DFT results

a-SiO2 with an OH site density of 4.1 sites/nm², reaction O-[C4H12NSi]* + Hf(OiPr)4 → O-Hf(OiPr)3* + [C4H12NSi]OiPr (Hf(OiPr)4 = tetraisopropoxohafnium) at a full inhibitor layer of bis(dimethylamino)dimethylsilane (bound by SiMe2(NMe2)2 + H* → SiC4H12N* + C2H7N; 2.1 per nm²), lateral cell area 1.45 nm², under 10 Pa of gas / transition-state theory on rev-vdW-DF2//r²SCAN+rVV10 (remark: not checked against measurements; an unconfirmed saddle; one patch of a glass that a learned potential made; the slab has a lower form; with estimated vibrations) / log10(net TOF / s⁻¹) at 150 °C, without competing reactions -17.5 / log10(net TOF / s⁻¹) at 250 °C, without competing reactions -15.2 / log10(net TOF / s⁻¹) at 350 °C, without competing reactions -13.5
amorphous Al2O3 with 7.2 OH per nm², reaction O-[C4H12NSi]* + AlMe2(OiPr) → O-AlMe(OiPr)* + [C4H12NSi]Me (AlMe2(OiPr) = isopropoxodimethylaluminium) at a full inhibitor layer of bis(dimethylamino)dimethylsilane (bound by SiMe2(NMe2)2 + H* → SiC4H12N* + C2H7N; 1.8 per nm²), less one molecule per cell,, 1.11 nm² cell, gas at 10 Pa / transition-state theory on optB88-vdW//r²SCAN+rVV10 (remark: not checked against measurements; from a constrained structure, not a true saddle; one patch of a glass that a learned potential made; other bonds change too; the slab has a lower form; with estimated vibrations) / log10(net TOF / s⁻¹) at 150 °C, without competing reactions -8.2 / log10(net TOF / s⁻¹) at 250 °C, without competing reactions -4.1 / log10(net TOF / s⁻¹) at 350 °C, without competing reactions -1.4
bare Ru(0001) slab, reaction [C5H14NSi]* + RuCp2 → C5H5* + [C5H14NSi]Ru(C5H5)* (RuCp2 = bis(cyclopentadienyl)ruthenium) at a full inhibitor layer of (dimethylamino)trimethylsilane (bound by SiMe3(NMe2) → SiC5H14N* + ½ H2; 1.9 per nm²), lateral cell area 1.57 nm², under 10 Pa of gas / transition-state theory on r²SCAN+rVV10 (remark: not checked against measurements; from a constrained structure, not a true saddle; the final products' energy is unknown; with estimated vibrations) / log10(net TOF / s⁻¹) at 150 °C, without competing reactions -32.7 / log10(net TOF / s⁻¹) at 250 °C, without competing reactions -26.5 / log10(net TOF / s⁻¹) at 350 °C, without competing reactions -22.3
β-Si3N4(0001) slab carrying 6.0 OH and 6.0 NH surface groups per nm², reaction N-H* + Hf(NO3)4 → N-Hf(NO3)3* + HNO3, lateral cell area 1.50 nm², under 10 Pa of gas / transition-state theory on ωB97M-V//r²SCAN+rVV10 (remark: r2SCAN+rVV10 missed its lab check on sticking probabilities; includes a surface proton's move; other bonds change too; the slab has a lower form; with estimated vibrations) / log10(net TOF / s⁻¹) at 150 °C, without competing reactions -18.7 / log10(net TOF / s⁻¹) at 250 °C, without competing reactions -12.8 / log10(net TOF / s⁻¹) at 350 °C, without competing reactions -9.3 / log10(net TOF / s⁻¹) at 450 °C, without competing reactions -8.3
a-MoO3 with 4.1 OH/nm² (Mo native oxide model), reaction Ru(EtCp)2 → C14H17Ru* + H* (by C-H scission; Ru(EtCp)2 = bis(ethylcyclopentadienyl)ruthenium), lateral cell area 1.46 nm², under 10 Pa of gas / transition-state theory on rev-vdW-DF2//r²SCAN+rVV10 (remark: this method missed its lab check on sticking probabilities; a by-product's leaving isn't counted; a lower path may exist; an electron probably moves on adsorption; its electronic state is in doubt; one patch of a glass that a learned potential made; the adsorbed molecule is an ion; the product can fall back, so it assumes a further step that takes 1 s; with estimated vibrations) / log10(net TOF / s⁻¹) at 150 °C, without competing reactions -5.0 / log10(net TOF / s⁻¹) at 250 °C, without competing reactions -5.3 / log10(net TOF / s⁻¹) at 350 °C, without competing reactions -6.6 / log10(net TOF / s⁻¹) at 450 °C, without competing reactions -7.6
amorphous TiO2 with 4.1 OH per nm², reaction O-H* + Ru(tmm)(CO)3 → O-Ru(CO)3(tmm·H)* (Ru(tmm)(CO)3 = tricarbonyl(trimethylenemethane)ruthenium) at a full inhibitor layer of (dimethylamino)trimethylsilane (bound by SiMe3(NMe2) + H* → SiC3H9* + C2H7N; 3.4 per nm²), less one molecule per cell,, 1.46 nm² cell, gas at 10 Pa / transition-state theory on optB88-vdW//r²SCAN+rVV10 (remark: not checked against measurements; one patch of a glass that a learned potential made; the product can fall back, so it assumes a further step that takes 1 s; with estimated vibrations) / log10(net TOF / s⁻¹) at 150 °C, without competing reactions -2.9 / log10(net TOF / s⁻¹) at 250 °C, without competing reactions -5.0 / log10(net TOF / s⁻¹) at 350 °C, without competing reactions -6.4
bare Co(0001) slab, reaction SiMe3(NMe2) → C5H14NSi* + H* (by C-H scission; SiMe3(NMe2) = (dimethylamino)trimethylsilane), lateral cell area 0.84 nm², under 10 Pa of gas / transition-state theory on optB88-vdW//r²SCAN+rVV10 (remark: r2SCAN+rVV10 missed its lab check on sticking probabilities; assumes that the H is carried off) / log10(net TOF / s⁻¹) at 150 °C, without competing reactions 4.2 / log10(net TOF / s⁻¹) at 250 °C, without competing reactions 3.6 / log10(net TOF / s⁻¹) at 350 °C, without competing reactions 3.0 / log10(net TOF / s⁻¹) at 450 °C, without competing reactions 2.6
bare W(110), reaction [C4H10O3Si]H* + MoCl5 → [C4H10O3Si]MoCl4* + HCl at a full inhibitor layer of butyltrihydroxysilane (bound by Si(nBu)(OH)3 → SiC4H11O3* + ½ H2; 5.4 per nm²), less one molecule per cell,, 1.48 nm² cell, gas at 10 Pa / transition-state theory on r²SCAN+rVV10 (remark: not checked against measurements; an unconfirmed saddle; each molecule is taken to wait as the bound ion; the adsorbed precursor is ionized, so this holds only at about one per cell; the reference layer relaxed to a lower form; the separated products may be too high; with estimated vibrations) / log10(net TOF / s⁻¹) at 250 °C, without competing reactions 1.6 / log10(net TOF / s⁻¹) at 400 °C, without competing reactions 3.6 / log10(net TOF / s⁻¹) at 550 °C, without competing reactions 4.0
a-HfO2 with an OH site density of 6.7 sites/nm², reaction Hf(NMe2)4 → HfC8H24N4(H)* (in which the surface's O-H bond parts, with what it took from the surface in brackets; Hf(NMe2)4 = tetrakis(dimethylamido)hafnium) at a full inhibitor layer of trichloro(propyl)silane (bound by Si(nPr)Cl3 + H* → SiC3H7Cl2* + HCl; 2.5 per nm²), lateral cell area 1.19 nm², under 10 Pa of gas / transition-state theory on r²SCAN+rVV10 (remark: not checked against measurements; one patch of a glass that a learned potential made; the product can fall back, so it assumes a further step that takes 1 s; with estimated vibrations) / log10(net TOF / s⁻¹) at 150 °C, without competing reactions -16.0 / log10(net TOF / s⁻¹) at 250 °C, without competing reactions -16.9 / log10(net TOF / s⁻¹) at 350 °C, without competing reactions -17.5
bare Cu(111) slab, reaction [C4H10N]* + HfCl4 → Cl* + [C4H10N]HfCl3 at a full inhibitor layer of butylamine (bound by BuNH2 → C4H10N* + ½ H2; 6.1 per nm²), less one molecule per cell,, lateral cell area 1.48 nm², under 10 Pa of gas / transition-state theory on optB88-vdW//r²SCAN+rVV10 (remark: not checked against measurements; from a constrained structure, not a true saddle; the top may be a constrained point on the way into the layer; with estimated vibrations) / log10(net TOF / s⁻¹) at 150 °C, without competing reactions -5.8 / log10(net TOF / s⁻¹) at 250 °C, without competing reactions -4.7 / log10(net TOF / s⁻¹) at 350 °C, without competing reactions -3.9
Si(100)-(2×1):OH,H (one pair per dimer, OH confined to one side of the dimer row), reaction O-H* + SiMe3(NMe2) → O-SiMe3* + HNMe2 (SiMe3(NMe2) = (dimethylamino)trimethylsilane), lateral cell area 1.18 nm², under 10 Pa of gas / transition-state theory on HSE06-D3(BJ)//r²SCAN+rVV10 (remark: r2SCAN+rVV10 missed its lab check on sticking probabilities) / log10(net TOF / s⁻¹) at 150 °C, without competing reactions -1.1 / log10(net TOF / s⁻¹) at 250 °C, without competing reactions -1.4 / log10(net TOF / s⁻¹) at 350 °C, without competing reactions -1.5 / log10(net TOF / s⁻¹) at 450 °C, without competing reactions -1.6
bare Mo(110) slab, reaction Mo(CO)6 → Mo(CO)5* + CO* at a full inhibitor layer of butanoic acid (bound by nPrCOOH → C4H7O* + O* + ½ H2; 3.9 per nm²), less one molecule per cell,, lateral cell area 1.54 nm², under 10 Pa of gas / transition-state theory on rev-vdW-DF2//r²SCAN+rVV10 (remark: not checked against measurements; a higher saddle may lie on the way; from a constrained structure, not a true saddle; the product can fall back, so it assumes a further step that takes 1 s; with estimated vibrations) / log10(net TOF / s⁻¹) at 150 °C, without competing reactions -2.3 / log10(net TOF / s⁻¹) at 250 °C, without competing reactions -4.8 / log10(net TOF / s⁻¹) at 350 °C, without competing reactions -6.4
clean (100) surface of TiN, reaction BuCHCH2 → C6H11* + H* (by C-H scission, on the surface's metal atoms; BuCHCH2 = 1-hexene), lateral cell area 1.16 nm², under 10 Pa of gas / transition-state theory on optB88-vdW//r²SCAN+rVV10 (remark: r2SCAN+rVV10 missed its lab check on sticking probabilities; assumes that the H is carried off; crowded by its periodic images) / log10(net TOF / s⁻¹) at 150 °C, without competing reactions -5.2 / log10(net TOF / s⁻¹) at 250 °C, without competing reactions -4.4 / log10(net TOF / s⁻¹) at 350 °C, without competing reactions -3.8 / log10(net TOF / s⁻¹) at 450 °C, without competing reactions -3.3